Computed values

| Formula | Space group | Method | Result |
|---|---|---|---|
| Rh2PtZn8 | Immm | r2SCAN | colour CIELAB (L*) 80; colour CIELAB (a*) -2; colour CIELAB (b*) 6; colour CIELAB (C*) 6 |
| CSe₅Y₆ | C2/m, monoclinic | r2SCAN | energy of formation -1.85 eV per atom |
| OsSc₆Te₂ | P6̄2m, hexagonal | r2SCAN | electrons per atom (filled shells, Sc 3d) 1.9; band centre from the Fermi level (filled shells, Sc 3d) -1.77 eV; electrons per atom (filled shells, Os 5d) 7.2; band centre from the Fermi level (filled shells, Os 5d) -2.61 eV; electrons per atom (filled shells, Te 5s) 1.7; band centre from the Fermi level (filled shells, Te 5s) -12.87 eV |
| BiInS | C2/m, monoclinic | r²SCAN+rVV10 shifted to the HSE06 gap | calculated onset above band gap 0.07 eV; onset of direct absorption at 10 per μm 2.01 eV; direct absorption at 589 nm 12 per μm; efficiency of an ideal solar cell 0.5 μm thick by direct absorption 28.5 % |
| C₂LiLuN₄ | Pbcn, orthorhombic | r²SCAN shifted to the HSE06 gap | onset of direct absorption at 1 per μm 5.17 eV; calculated onset above band gap 0.26 eV; onset of direct absorption at 10 per μm 5.55 eV; direct absorption at 589 nm 0.00 per μm; efficiency of an ideal solar cell 0.5 μm thick by direct absorption 0.0 % |
| C₃W₂Yb₂ | C2/m, monoclinic | r2SCAN | states at the Fermi level 1.03 per eV per atom |
| BrEu₄HN₂ | R3̄m, rhombohedral | r2SCAN | mean Bader charge (Eu) 1.34 e; mean Bader charge (N) -1.88 e; mean Bader charge (H) -0.78 e; mean Bader charge (Br) -0.82 e |
| GaIn₂Rh₂ | Immm, orthorhombic | r2SCAN | nearest neighbours (Rh–Ga) 2.44 Å; nearest neighbours (Rh–In) 2.82 Å |
| GaMnSe₃Tl | P2₁/m, monoclinic | r²SCAN+rVV10 | field gradient Vzz (Ga) -7.73 ×10²¹ V/m²; field gradient's asymmetry (Ga) 0.43; quadrupole coupling size (Ga) 32.0 MHz; highest NQR line (Ga) 16.5 MHz |
| Co₄InSc | F4̄3m, cubic | r2SCAN | mean Bader basin volume (Sc) 10.4 Å³; mean Bader basin volume (Co) 13.7 Å³; mean Bader basin volume (In) 17.9 Å³ |
| Mo₃Se₆Te₂W | P6̄m2, hexagonal | r²SCAN+rVV10 | elastic constant (C11) 176 GPa; elastic constant (C12) 41.1 GPa; elastic constant (C13) 11.4 GPa; elastic constant (C33) 47.4 GPa; elastic constant (C44) 16.2 GPa |
| Ge₂InSbTe₅ | P3m1, trigonal | r²SCAN+rVV10 | electrons per atom (filled shells, In 5s) 1.2; band centre from the Fermi level (filled shells, In 5s) -6.01 eV; electrons per atom (filled shells, In 5p) 1.8; electrons per atom (filled shells, Ge 4s) 1.8; band centre from the Fermi level (filled shells, Ge 4s) -7.64 eV; electrons per atom (filled shells, Ge 4p) 2.3 |
| Sc3Zr3RhTe2 | P-62m | r2SCAN | volume 21.4 Å³ per atom |
| NaTlMnBr4 | P21/m | r²SCAN+U+rVV10 | electron mass (at 5° from c) 0.73 m_e; electron mass (at 5° from the normal to the bc plane) 4.8 m_e; electron mass (along b) 6.1 m_e |
| In₃ScY₁₂ | P4/mmm, tetragonal | r2SCAN | states at the Fermi level per eV per atom of its element (Y 4d) 0.84; states at the Fermi level per eV per atom of its element (Sc 3d) 1.22; states at the Fermi level per eV per atom of its element (In 5s) 0.007; states at the Fermi level per eV per atom of its element (In 5p) 0.19 |
| CaMg₂Zn | Cmcm, orthorhombic | r2SCAN | shear modulus 20.3 GPa; Young's modulus 51.6 GPa; Poisson ratio 0.27; density 2.65 g/cm³; hydrostatic bulk modulus 37.7 GPa; universal anisotropy index 3.2 |